Computed values

Ba₃C₃CoN₃ (P6₃/m, no. 176) by r2SCAN meta-GGA → barium phonon band centre 89 cm^-1, cobalt phonon band centre 273 cm^-1, carbon phonon band centre 716 cm^-1, nitrogen phonon band centre 487 cm^-1
BO₃Sb (Cc, no. 9) by r2SCAN+rVV10 → antimony phonon band centre 155 cm^-1, boron phonon band centre 879 cm^-1, oxygen phonon band centre 470 cm^-1
cadmium metaphosphate (CdP₂O₆) (C2/c, no. 15) by r2SCAN meta-GGA → cadmium phonon band centre 129 cm^-1, phosphorus phonon band centre 638 cm^-1, oxygen phonon band centre 519 cm^-1
Ba₂CuO₈P₂ (C2/m, no. 12) by r2SCAN meta-GGA → barium phonon band centre 104 cm^-1, copper phonon band centre 215 cm^-1, phosphorus phonon band centre 633 cm^-1, oxygen phonon band centre 488 cm^-1
Hf3B4 (Immm) by r2SCAN meta-GGA → hafnium phonon band centre 156 cm^-1, boron phonon band centre 567 cm^-1
S₃ScY (Pnma, no. 62) by r2SCAN meta-GGA → yttrium phonon band centre 129 cm^-1, scandium phonon band centre 220 cm^-1, sulfur phonon band centre 233 cm^-1
Na2MoO4 (Fddd) by r2SCAN meta-GGA → sodium phonon band centre 165 cm^-1, molybdenum phonon band centre 288 cm^-1, oxygen phonon band centre 418 cm^-1
Ga₂SSe (P3̄m1, no. 164) by r2SCAN+rVV10 → gallium phonon band centre 175 cm^-1, selenium phonon band centre 159 cm^-1, sulfur phonon band centre 254 cm^-1
Au₂BaSiTe₄ (I222, no. 23) by r2SCAN+rVV10 → barium phonon band centre 66 cm^-1, gold phonon band centre 64 cm^-1, silicon phonon band centre 319 cm^-1, tellurium phonon band centre 105 cm^-1
RuIrO4 (I41md) by r2SCAN meta-GGA → ruthenium phonon band centre 267 cm^-1, iridium phonon band centre 208 cm^-1, oxygen phonon band centre 533 cm^-1
bismuth copper selenium oxide (BiCuOSe) (P4/nmm, no. 129) by r2SCAN meta-GGA → bismuth phonon band centre 88 cm^-1, copper phonon band centre 93 cm^-1, oxygen phonon band centre 347 cm^-1, selenium phonon band centre 131 cm^-1
AsCu₃S₂Se₂ (C2, no. 5) by r2SCAN meta-GGA → ⟨ωph⟩ 168 cm^-1, Debye temperature from the mean phonon frequency 323 K, max. phononic bandgap width 30 cm^-1, zero-point vibrational energy (ZPVE) 31.3 meV atom⁻¹, constant-volume specific heat capacity at 298 K 0.383 kJ/(kg K)
KN₃Si₂ (Cmc2₁, no. 36) by r2SCAN meta-GGA → potassium phonon band centre 210 cm^-1, silicon phonon band centre 523 cm^-1, nitrogen phonon band centre 625 cm^-1
orthorhombic perovskite barium hafnium sulfide by r2SCAN meta-GGA → barium phonon band centre 76 cm^-1, hafnium phonon band centre 113 cm^-1, sulfur phonon band centre 218 cm^-1
Cm₆HfO₁₂ (R3̄, no. 148) by r2SCAN meta-GGA → Cm-projected mean phonon frequency 110 cm^-1, hafnium phonon band centre 150 cm^-1, oxygen phonon band centre 354 cm^-1
RbDyS2 (R-3m) by r2SCAN+rVV10 → rubidium phonon band centre 86 cm^-1, dysprosium phonon band centre 107 cm^-1, sulfur phonon band centre 223 cm^-1
Na₄NiO₆Te (P1̄, no. 2) by r2SCAN+U → sodium phonon band centre 222 cm^-1, nickel phonon band centre 219 cm^-1, tellurium phonon band centre 254 cm^-1, oxygen phonon band centre 441 cm^-1
MnTi(SO4)3 (R3c) by r2SCAN+U → manganese phonon band centre 185 cm^-1, titanium phonon band centre 321 cm^-1, sulfur phonon band centre 684 cm^-1, oxygen phonon band centre 508 cm^-1
MgCu4In (F-43m) by r2SCAN meta-GGA → magnesium phonon band centre 208 cm^-1, copper phonon band centre 157 cm^-1, indium phonon band centre 103 cm^-1
GaAlO3 (Pna21) by r2SCAN meta-GGA → gallium phonon band centre 254 cm^-1, aluminum phonon band centre 408 cm^-1, oxygen phonon band centre 510 cm^-1
magnesium fluoroborate (Mg(BF₄)₂) (C2/m, no. 12) by r2SCAN+rVV10 → magnesium phonon band centre 303 cm^-1, boron phonon band centre 904 cm^-1, fluorine phonon band centre 372 cm^-1
AgGaMgSe₃ (Cm, no. 8) by r2SCAN+rVV10 → silver phonon band centre 75 cm^-1, magnesium phonon band centre 253 cm^-1, gallium phonon band centre 171 cm^-1, selenium phonon band centre 148 cm^-1
Ba₂GaO₆Sb (Fm3̄m, no. 225) by r2SCAN meta-GGA → barium phonon band centre 126 cm^-1, gallium phonon band centre 199 cm^-1, antimony phonon band centre 242 cm^-1, oxygen phonon band centre 387 cm^-1
TlI-type thallous bromide by r2SCAN+rVV10 → thallium phonon band centre 43 cm^-1, bromine phonon band centre 75 cm^-1
F₅SbSr (Pbcm, no. 57) by r2SCAN meta-GGA → strontium phonon band centre 131 cm^-1, antimony phonon band centre 165 cm^-1, fluorine phonon band centre 264 cm^-1
rhombohedral samarium oxide fluoride by r2SCAN meta-GGA → samarium phonon band centre 148 cm^-1, oxygen phonon band centre 420 cm^-1, fluorine phonon band centre 276 cm^-1
Cs₂I₆LiPu (C2/m, no. 12) by r2SCAN+rVV10 → cesium phonon band centre 37 cm^-1, lithium phonon band centre 200 cm^-1, plutonium phonon band centre 82 cm^-1, iodine phonon band centre 66 cm^-1
Cd₃Mg₂Se₅ (I4̄m2, no. 119) by r2SCAN+rVV10 → magnesium phonon band centre 249 cm^-1, cadmium phonon band centre 100 cm^-1, selenium phonon band centre 143 cm^-1
PSbSnZn (I2₁2₁2₁, no. 24) by r2SCAN+rVV10 → ⟨ωph⟩ 169 cm^-1, Debye temperature from the mean phonon frequency 324 K, max. phononic bandgap width 68 cm^-1, zero-point vibrational energy (ZPVE) 31.4 meV atom⁻¹, constant-volume specific heat capacity at 298 K 0.276 kJ/(kg K)
AuBiCa₂ (Fm3̄m, no. 225) by r2SCAN+rVV10 → ⟨ωph⟩ 101 cm^-1, Debye temperature from the mean phonon frequency 193 K, max. phononic bandgap width 28 cm^-1, zero-point vibrational energy (ZPVE) 18.7 meV atom⁻¹, constant-volume specific heat capacity at 298 K 0.200 kJ/(kg K)
CrO₆SbSn (P4₂nm, no. 102) by r2SCAN+U → chromium phonon band centre 319 cm^-1, tin phonon band centre 216 cm^-1, antimony phonon band centre 243 cm^-1, oxygen phonon band centre 486 cm^-1
RhPTe (Pbca) by r2SCAN meta-GGA → rhodium phonon band centre 190 cm^-1, phosphorus phonon band centre 328 cm^-1, tellurium phonon band centre 151 cm^-1